Calculated properties

When the aqueous Si(OH)3-CH2SiH3 + HF reaction (Si-C cleavage, SiC or SiCO cluster model) (2 further explicit waters, etchant at 1 mol/L, dissociative path) is calculated with LC-ωPBE-D3(BJ)/SMD//B3LYP-D4 (remark: this method missed its lab check), the Gibbs free energy barrier at 25 °C (largest rise from the reactants or any preceding minimum) is 160.7 kJ mol⁻¹ and the log10(k_Eyring/s⁻¹) per bond at 25 °C with 1 mol/L etchant is -15.4.

We ran ωB97M-V/C-PCM//B3LYP-D4 on the Si–C bond-breaking reaction between H2O and the organosilicate low-k model compound Si(OSiH3)(OH)2-CH3 in the aqueous phase (3 further explicit waters, in pure water, a second alternative to the lowest path found, dissociative path) (remark: this method missed its lab check; rough, as a constrained structure stands in for a saddle) and found that its Gibbs free energy barrier at 25 °C (largest rise from the reactants or any preceding minimum) is 219.3 kJ mol⁻¹.

When Ge–O bond cleavage in Ge(OH)3-OGeH3 (a cluster model of GeO2) by H3PO4 in aqueous solution (3 further explicit waters, etchant at 1 mol/L, associative path) is calculated with ωB97M-V/C-PCM//B3LYP-D4 (remark: this method missed its lab check), the Gibbs free energy barrier at 25 °C (largest rise from the reactants or any preceding minimum) is 29.5 kJ mol⁻¹ and the log10(k_Eyring/s⁻¹) per bond at 25 °C with 1 mol/L etchant is 7.6.

When the aqueous cleavage of the Si-C bond of Si(OH)3-CH2SiH3 (a cluster model of SiC or SiCO) by H3PO4 (3 further explicit waters, etchant at 1 mol/L, an alternative to the lowest path found, direct path with no adduct) is calculated with LC-ωPBE-D3(BJ)/SMD//B3LYP-D4 (remark: this method missed its lab check), the Gibbs free energy barrier at 25 °C (largest rise from the reactants or any preceding minimum) is 160.3 kJ mol⁻¹.

When Si–N bond rupture upon HF attack on the silicon nitride model compound Si(NH2)F2-NH2 in aqueous media (3 further explicit waters, etchant at 1 mol/L, associative path) is calculated with LC-ωPBE-D3(BJ)/SMD//B3LYP-D4 (remark: this method missed its lab check; ωB97M-V's Si-N barriers are far below those from measured etch rates), the Gibbs free energy barrier at 25 °C (largest rise from the reactants or any preceding minimum) is 58.3 kJ mol⁻¹ and the log10(k_Eyring/s⁻¹) per bond at 25 °C with 1 mol/L etchant is 2.6.

We ran PBE0-D3(BJ)/SMD//B3LYP-D4 on Si–N bond rupture upon H3PO4 attack on the silicon nitride model compound Si(NH2)(OH)2-NH2 in aqueous media (3 further explicit waters, etchant at 1 mol/L, associative path) (remark: this method missed its lab check; ωB97M-V's Si-N barriers are far below those from measured etch rates) and found that its Gibbs free energy barrier at 25 °C (largest rise from the reactants or any preceding minimum) is 36.5 kJ mol⁻¹ and its log10(k_Eyring/s⁻¹) per bond at 25 °C with 1 mol/L etchant is 6.4.

When the aqueous cleavage of the Sn-O bond of Sn(OH)3-OIn(OH)2(H2O) (a cluster model of an oxide of In, Ga, Zn or Sn, such as IGZO or ITO) by HF with H3O⁺ (3 further explicit waters, etchant at 1 mol/L, its parts already together, an alternative to the lowest path found, a path on which the metal first binds the new group) is calculated with LC-ωPBE-D3(BJ)/SMD//B3LYP-D4 (remark: this method missed its lab check; the metal has fewer neighbors than in many solids, so may react far more easily than its film; the metal may hold too few waters; ωB97M-V's barriers on metals are below measured ones; forms with a further bridge, which can be much lower, were left out), the Gibbs free energy barrier at 25 °C (largest rise from the reactants or any preceding minimum) is 57.5 kJ mol⁻¹.

When the aqueous cleavage of the Si-O bond of Si(OH)3-OAl(OH)3⁻ (a cluster model of a silicate of Al) by HF (3 further explicit waters, etchant at 1 mol/L, associative path) is calculated with r2SCAN-D4/SMD//B3LYP-D4 (remark: this method missed its lab check; the metal has fewer neighbors than in many solids, so may react far more easily than its film; the metal may hold too few waters; forms with a further bridge, which can be much lower, were left out), the Gibbs free energy barrier at 25 °C (largest rise from the reactants or any preceding minimum) is 55.2 kJ mol⁻¹ and the log10(k_Eyring/s⁻¹) per bond at 25 °C with 1 mol/L etchant is 3.1.

We ran ωB97M-V/SMD//B3LYP-D4 on the etch reaction in which NH3 in water breaks the Zn-O bond of Zn(OH)(H2O)2-OZn(OH)(H2O)2 (a cluster mimicking IGZO, ITO or another oxide of In, Ga, Zn or Sn) (3 further explicit waters, etchant at 1 mol/L, a path on which the metal first binds the new group) (remark: this method missed its lab check; the metal has fewer neighbors than in many solids, so may react far more easily than its film; the metal may hold too few waters; ωB97M-V's barriers on metals are below measured ones; forms with a further bridge, which can be much lower, were left out) and found that its Gibbs free energy barrier at 25 °C (largest rise from the reactants or any preceding minimum) is 36.1 kJ mol⁻¹ and its log10(k_Eyring/s⁻¹) per bond at 25 °C with 1 mol/L etchant is 6.5.

When Ga(OH)2(H2O)–PH2 + H3O⁺(aq) (Ga–P acid hydrolysis, GaP cluster model) (no further explicit waters, etchant at 1 mol/L, hydrolysis) is calculated with DLPNO-CCSD(T)/CBS//B3LYP-D4 plus ωB97M-V/SMD solvation (remark: this method missed its lab check; the metal has fewer neighbors than in many solids, so may react far more easily than its film; the metal may hold too few waters; with so few waters the separated reactants lie too high, so the etchant seems too reactive; ωB97M-V's barriers on metals are below measured ones), the Gibbs free energy barrier at 25 °C (largest rise from the reactants or any preceding minimum) is 86.3 kJ mol⁻¹ and the log10(k_Eyring/s⁻¹) per bond at 25 °C with 1 mol/L etchant is -2.3.

When the aqueous cleavage of the Hf-O bond of Hf(OH)3-OTi(OH)3 (a cluster model of doped or mixed HfO2) by HF with H3O⁺ (3 further explicit waters, etchant at 1 mol/L, its parts already together, a path on which the metal first binds the new group) is calculated with ωB97M-V/SMD//B3LYP-D4 (remark: this method missed its lab check; rough, as its top isn't a saddle; the metal has fewer neighbors than in many solids, so may react far more easily than its film; the metal may hold too few waters; ωB97M-V's barriers on metals are below measured ones; forms with a further bridge, which can be much lower, were left out), the Gibbs free energy barrier at 25 °C (largest rise from the reactants or any preceding minimum) is 74.3 kJ mol⁻¹ and the log10 k (Eyring, per bond, k in s⁻¹, 25 °C, 1 M preassociated etchant) is -0.2.

We ran PBE0-D3(BJ)/SMD//B3LYP-D4 on Sn-O bond scission in Sn(OH)3-OSi(OH)3 (Sn silicate cluster model) by H2O2 in water without O-O bond cleavage (3 further explicit waters, etchant at 1 mol/L, a path on which the metal first binds the new group) (remark: this method missed its lab check; the metal has fewer neighbors than in many solids, so may react far more easily than its film; the metal may hold too few waters; ωB97M-V's barriers on metals are below measured ones; forms with a further bridge, which can be much lower, were left out) and found that its Gibbs free energy barrier at 25 °C (largest rise from the reactants or any preceding minimum) is 47.5 kJ mol⁻¹ and its log10(k_Eyring/s⁻¹) per bond at 25 °C with 1 mol/L etchant is 4.5.

When the aqueous cleavage of the Hf-O bond of Hf(OH)3-OAl(OH)2(H2O) (a cluster model of doped or mixed HfO2) by water (3 further explicit waters, in pure water, hydrolysis) is calculated with ωB97M-V/C-PCM//B3LYP-D4 (remark: this method missed its lab check; the metal has fewer neighbors than in many solids, so may react far more easily than its film; the metal may hold too few waters; ωB97M-V's barriers on metals are below measured ones; forms with a further bridge, which can be much lower, were left out), the Gibbs free energy barrier at 25 °C (largest rise from the reactants or any preceding minimum) is 84.2 kJ mol⁻¹ and the decadic logarithm of the Eyring–Polanyi rate per bond in s⁻¹ at 25 °C in neat water is -2.0.

When Al–O bond cleavage in Al(OH)2(H2O)-OAl(OH)2(H2O) (a cluster model of Al2O3) by H2SO4 in aqueous solution (3 further explicit waters, etchant at 1 mol/L, its parts already together, a path on which the metal first binds the new group) is calculated with ωB97M-V/SMD//B3LYP-D4 (remark: this method missed its lab check; the metal has fewer neighbors than in many solids, so may react far more easily than its film; the metal may hold too few waters; ωB97M-V's barriers on metals are below measured ones; forms with a further bridge, which can be much lower, were left out), the Gibbs free energy barrier at 25 °C (largest rise from the reactants or any preceding minimum) is 69.1 kJ mol⁻¹ and the log10 k (Eyring, per bond, k in s⁻¹, 25 °C, 1 M preassociated etchant) is 0.7.

We ran LC-ωPBE-D3(BJ)/SMD//B3LYP-D4 on the aqueous oxidation of the Si-C bond of Si(OH)3-CH3 (a cluster model of a low-k organosilicate) by peracetic acid (3 further explicit waters, etchant at 1 mol/L, multistep oxidation) (remark: this method missed its lab check) and found that its Gibbs free energy barrier at 25 °C (largest rise from the reactants or any preceding minimum) is 180.7 kJ mol⁻¹ and its log10(k_Eyring/s⁻¹) per bond at 25 °C with 1 mol/L etchant is -18.9.

When the aqueous-phase breaking of the Si-Cl bond of SiCl3-Cl by the F⁻ ion (3 further explicit waters, etchant at 1 mol/L, associative path) is calculated with ωB97M-V/C-PCM//B3LYP-D4 (remark: this method missed its lab check; rough, as its top isn't a saddle), the Gibbs free energy barrier at 25 °C (largest rise from the reactants or any preceding minimum) is 42.8 kJ mol⁻¹ and the log10(k_Eyring/s⁻¹) per bond at 25 °C with 1 mol/L etchant is 5.3.

We ran ωB97M-V/C-PCM//B3LYP-D4 on Si–O bond cleavage in Si(OSiH3)(OH)2-OSiH3 (a cluster model of SiO2) by NH3 in aqueous solution (3 further explicit waters, etchant at 1 mol/L, an alternative to the lowest path found, associative path) (remark: this method missed its lab check) and found that its Gibbs free energy barrier at 25 °C (largest rise from the reactants or any preceding minimum) is 124.8 kJ mol⁻¹.

When aqueous-phase Si–O bond scission by HF + H3O⁺ in the SiO2 model cluster Si(OH)F2-OSi(OH)3 (3 further explicit waters, etchant at 1 mol/L, its parts already together, an alternative to the lowest path found, associative path) is calculated with LC-ωPBE-D3(BJ)/SMD//B3LYP-D4 (remark: this method missed its lab check), the Gibbs free energy barrier at 25 °C (largest rise from the reactants or any preceding minimum) is 51.3 kJ mol⁻¹.

We ran r2SCAN-D4/SMD//B3LYP-D4 on the aqueous oxidation of the Si-C bond of Si(OSiH3)3-CH3 (a cluster model of a low-k organosilicate) by peracetic acid (3 further explicit waters, etchant at 1 mol/L, multistep oxidation) (remark: this method missed its lab check) and found that its Gibbs free energy barrier at 25 °C (largest rise from the reactants or any preceding minimum) is 107.8 kJ mol⁻¹ and its log10(k_Eyring/s⁻¹) per bond at 25 °C with 1 mol/L etchant is -6.1.

We ran r2SCAN-D4/SMD//B3LYP-D4 on the aqueous oxidation of the Si-H bond of Si(OSiH3)3-H (a cluster model of silicon's native oxide) by peracetic acid with HF (3 further explicit waters, etchant at 1 mol/L, its parts already together, multistep oxidation) (remark: this method missed its lab check) and found that its Gibbs free energy barrier at 25 °C (largest rise from the reactants or any preceding minimum) is 65.2 kJ mol⁻¹ and its log10 k (Eyring, per bond, k in s⁻¹, 25 °C, 1 M preassociated etchant) is 1.4.

We ran PBE0-D3(BJ)/SMD//B3LYP-D4 on the aqueous cleavage of the Si-N bond of Si(NH2)2(OH)-NHSiH3 (a cluster model of silicon nitride) by acetic acid (3 further explicit waters, etchant at 1 mol/L, an alternative to the lowest path found, associative path) (remark: this method missed its lab check; ωB97M-V's Si-N barriers are far below those from measured etch rates) and found that its Gibbs free energy barrier at 25 °C (largest rise from the reactants or any preceding minimum) is 62.2 kJ mol⁻¹.

We ran ωB97M-V/C-PCM//B3LYP-D4 on the aqueous oxidation of the Ge-Si bond of Ge(SiH3)(OH)2-SiH3 (a cluster model of SiGe) by peracetic acid with HF (3 further explicit waters, etchant at 1 mol/L, its parts already together, an alternative to the lowest path found, multistep oxidation) (remark: this method missed its lab check; ωB97M-V's barriers for Ge and SiGe are far above those from measured etch rates) and found that its Gibbs free energy barrier at 25 °C (largest rise from the reactants or any preceding minimum) is 83.6 kJ mol⁻¹.

We ran LC-ωPBE-D3(BJ)/SMD//B3LYP-D4 on the aqueous oxidation of the Si-Ge bond of Si(GeH3)(OH)2-GeH3 (a cluster model of SiGe) by H2O2 with HCl (3 further explicit waters, etchant at 1 mol/L, its parts already together, multistep oxidation) (remark: this method missed its lab check; ωB97M-V's barriers for Ge and SiGe are far above those from measured etch rates) and found that its Gibbs free energy barrier at 25 °C (largest rise from the reactants or any preceding minimum) is 109.9 kJ mol⁻¹ and its log10 k (Eyring, per bond, k in s⁻¹, 25 °C, 1 M preassociated etchant) is -6.5.

We ran ωB97M-V/C-PCM//B3LYP-D4 on the aqueous cleavage of the Si-F bond of Si(SiH3)3-F (a cluster model of silicon after a halogen's etch) by water (helped by NH4⁺) (3 further explicit waters, etchant at 1 mol/L, direct path with no adduct) (remark: this method missed its lab check) and found that its Gibbs free energy barrier at 25 °C (largest rise from the reactants or any preceding minimum) is 96.4 kJ mol⁻¹ and its log10(k_Eyring/s⁻¹) per bond at 25 °C with 1 mol/L etchant is -4.1.